Simulation summary

CaTlAlN2 (Cm) by GGA-PBE → CBM effective mass 0.61 m_0
sylvanite AgAuTe4, -1.5% biaxial strain in the (100) plane by PET-MAD-S 1.6 (machine-learned potential) → strain energy per atom 2.617 meV atom⁻¹, mean in-plane stress (negative in compression) -0.967 GPa